1. tetragonal La$_2$Pd$_3$CuP$_4$ (No. 115): r2SCAN formation energy -1.00 eV/atom
2. monoclinic Li$_2$LaBiSe$_4$ (No. 10): r2SCAN+rVV10 shifted to the HSE06 gap refractive index at long wavelengths 2.90, electronic permittivity 8.42, refractive index at 589 nm 3.28, birefringence at long wavelengths 0.107, birefringence at 589 nm 0.154, onset of direct absorption at 1 per μm 2.61 eV
3. trigonal Cs$_3$HgCd$_2$F$_9$ (No. 164): HSE06 computed least direct gap 4.44 eV, computed band gap with spin-orbit coupling 4.03 eV, computed least direct gap with spin-orbit coupling 4.36 eV
4. tetragonal Sc$_2$Cu$_2$Ga (No. 127): r2SCAN permittivity at 633 nm (ε1) -2.3, permittivity at 633 nm (ε2) 18
5. orthorhombic Y$_5$Sn$_2$Ge$_2$ (No. 64): r2SCAN permittivity at 633 nm (ε1) 2.9, permittivity at 633 nm (ε2) 14
6. CaCo2Si3 (Cmcm): r2SCAN formation energy -0.51 eV/atom
7. rhombohedral CaPd$_2$Al (No. 166): r2SCAN colour CIELAB (L*) 77, colour CIELAB (a*) 9, colour CIELAB (b*) 2, colour CIELAB (C*) 9
8. LaRh5Sb2 (Immm): r2SCAN mean Bader charge (La) 1.59 e, mean Bader charge (Rh) -0.47 e, mean Bader charge (Sb) 0.38 e
9. Y2IrGa (P21/m): r2SCAN volume 22.5 Å³/atom
10. tetragonal Pd$_7$AsP$_2$ (No. 139): r2SCAN unscreened plasma energy of free electrons 3.80 eV, least unscreened plasma energy over polarisations 1.58 eV, lowest plasmon 16.81 eV, plasmonic quality −ε1/ε2 at 633 nm 0.18, sunlight absorbed by an opaque piece 39 %, daylight through a 10 nm film 28 %
11. AuSe6Cl2 (P-1): r2SCAN+rVV10 net magnetic moment 0.00 μB/atom
12. orthorhombic V$_3$W$_3$B$_8$ (No. 25): r2SCAN elastic constant (C11) 633 GPa, elastic constant (C12) 152 GPa, elastic constant (C13) 186 GPa, elastic constant (C22) 536 GPa, elastic constant (C23) 214 GPa, elastic constant (C33) 622 GPa